Relaxed structures from a DFT study of Ga on Al's site next to a vacancy of O in Al2O3 (C2/m); on the Al site with 4 O at a mean 1.77 Å and the O site with 3 Al at a mean 1.83 Å

They can include metastable forms, forms that only their symmetry keeps from distorting, and reference structures, such as a clean host or a free molecule. Many lattices were held, and may come from another functional. Learned potentials proposed many of the starting structures, and made any amorphous part.

A supercell with the defect (75 Al, 1 Ga and 113 O atoms, charge +1, net moment 1 μB), relaxed in HSE06:
189
Lattice="1.3533 11.64 -5.4554 -10.4556 5.82 -5.4297 3.1978 7.275 10.8979" pbc="T T T"
Al -8.435 14.549 -9.278
Al -8.433 17.458 -9.275
O -8.057 11.64 -7.556
O -8.05 14.548 -7.565
O -8.031 17.463 -7.568
Al -5.221 13.095 -7.051
Al -5.223 16.007 -7.051
O -4.283 11.642 -6.766
O -4.28 14.554 -6.758
Al -2.452 14.511 -6.48
Al -8.344 10.182 -6.422
Al -8.345 13.097 -6.425
Al -8.341 16.01 -6.432
O -6.514 10.187 -5.798
O -0.604 11.632 -5.826
O -6.515 13.095 -5.806
O -6.515 16 -5.805
O -6.51 18.914 -5.801
O -8.507 8.739 -5.057
O -2.591 10.185 -5.092
O -8.51 11.64 -5.059
O -2.586 13.099 -5.093
O -8.509 14.541 -5.063
O -2.545 16.037 -5.022
Al -0.756 10.17 -4.473
Al -0.759 13.04 -4.462
Al -6.66 5.821 -4.437
Al -6.662 8.73 -4.435
Al -6.662 11.641 -4.438
Al -6.666 14.55 -4.441
Al -6.666 17.462 -4.441
Al -6.663 20.367 -4.441
O -4.814 8.727 -4.105
O 1.083 10.184 -4.135
O -4.818 11.646 -4.127
O 1.079 13.093 -4.138
O -4.815 14.554 -4.126
O -4.817 17.46 -4.119
Al -3.876 7.273 -3.817
Al -3.884 10.19 -3.847
Al -3.881 13.098 -3.838
Al -3.891 16.005 -3.817
O -1.056 14.541 -3.351
O -6.971 4.367 -3.3
O -6.97 7.275 -3.301
O -1.073 8.726 -3.336
O -6.967 10.186 -3.302
O -1.076 11.622 -3.322
O -6.969 13.096 -3.308
O -6.971 16.006 -3.31
O -6.97 18.914 -3.305
O -6.967 21.821 -3.31
O -3.477 4.37 -2.093
O -3.476 7.27 -2.093
O -3.484 10.203 -2.139
O -3.471 13.108 -2.132
O -3.454 16.022 -2.121
O -3.454 18.903 -2.118
Al -0.636 8.744 -1.652
Ga -0.721 17.462 -1.669
Al -0.665 5.816 -1.603
Al -6.577 7.275 -1.595
Al -6.566 10.189 -1.597
Al -0.667 11.64 -1.615
Al -6.563 13.1 -1.602
Al -0.68 14.541 -1.626
Al -6.574 16.006 -1.602
Al -6.574 18.914 -1.597
Al -6.565 21.818 -1.604
O 0.251 4.357 -1.298
O -5.636 5.82 -1.289
O 0.25 7.276 -1.3
O -5.63 8.727 -1.303
O 0.276 10.193 -1.328
O -5.629 11.644 -1.314
O 0.265 13.095 -1.338
O -5.627 14.557 -1.32
O 0.289 15.968 -1.339
O -5.634 17.46 -1.312
O -5.627 20.363 -1.315
Al -3.812 5.82 -0.957
Al -3.804 8.769 -1.023
Al -3.792 11.659 -0.997
Al 2.11 13.096 -0.999
Al -3.79 14.557 -0.983
Al -3.805 17.462 -0.964
Al -3.789 20.371 -0.979
O -1.95 2.874 -0.417
O -1.951 8.763 -0.417
O -7.857 10.184 -0.351
O -1.959 11.646 -0.365
O -7.857 13.094 -0.356
O -1.961 14.553 -0.366
O -1.936 5.818 -0.26
O -2 17.462 -0.306
O -3.898 7.241 0.434
O -3.939 10.181 0.367
O 1.956 11.64 0.361
O -3.945 13.098 0.371
O 1.96 14.549 0.361
O -3.957 16 0.379
O -3.958 18.926 0.383
O -3.944 21.826 0.376
Al -2.063 4.203 0.847
Al -2.063 7.436 0.849
Al -2.114 10.242 0.999
Al -8.012 11.636 1.012
Al -2.112 13.115 1.001
Al -2.119 16.012 1.016
Al -2.121 18.918 1.015
O -0.31 7.265 1.349
O -6.165 8.727 1.333
O -0.275 10.188 1.316
O -6.168 11.638 1.334
O -0.272 13.097 1.318
O -6.175 14.546 1.335
O -0.274 16.005 1.317
O -6.181 17.459 1.343
O -0.275 18.91 1.312
O -6.182 20.371 1.342
O -0.31 4.374 1.35
Al 0.663 2.905 1.622
Al 0.666 5.82 1.616
Al -5.244 7.276 1.641
Al 0.662 8.735 1.618
Al -5.234 10.185 1.624
Al 0.666 11.644 1.611
Al -5.235 13.095 1.625
Al 0.664 14.552 1.608
Al -5.245 16.003 1.627
Al 0.664 17.457 1.599
Al -5.248 18.916 1.631
O -2.41 8.74 2.105
O -2.427 11.659 2.14
O -2.425 14.557 2.142
O -2.422 20.377 2.141
O -2.439 17.464 2.155
O 1.079 2.909 3.319
O 1.07 5.819 3.314
O 1.077 8.732 3.314
O -4.823 10.179 3.33
O 1.063 11.641 3.319
O -4.828 13.092 3.332
O 1.065 14.546 3.317
O -4.854 16.005 3.339
O 1.067 17.453 3.307
O 1.064 20.354 3.3
Al -2.035 8.745 3.83
Al -2.021 11.65 3.85
Al -2.02 14.556 3.85
Al -2.022 17.462 3.854
O -1.065 7.316 4.114
O -1.089 10.191 4.122
O -6.982 11.631 4.142
O -1.087 13.101 4.14
O -6.981 14.532 4.142
O -1.085 16.008 4.139
Al 0.759 16 4.446
Al 0.756 18.898 4.438
Al 0.772 4.364 4.458
Al 0.772 7.275 4.452
Al 0.756 10.185 4.453
Al -5.14 11.638 4.468
Al 0.753 13.095 4.456
Al -5.14 14.542 4.471
O -3.311 8.733 5.092
O 2.592 10.185 5.074
O -3.309 11.643 5.1
O 2.592 13.093 5.085
O -3.313 14.557 5.1
O 2.594 16 5.071
O 0.607 5.819 5.808
O 0.607 8.728 5.808
O 0.604 11.639 5.823
O -5.296 13.096 5.832
O 0.606 14.547 5.823
Al 2.442 8.723 6.43
Al 2.437 11.638 6.435
Al 2.437 14.542 6.434
Al -3.462 10.19 6.457
O -1.617 10.19 6.788
O -1.617 13.095 6.8
Al -0.691 8.723 7.046
Al -0.679 11.642 7.081
O 2.131 7.271 7.572
O 2.128 10.179 7.563
O 2.12 13.091 7.594
Al 2.565 10.162 9.247
Al 2.537 7.26 9.277
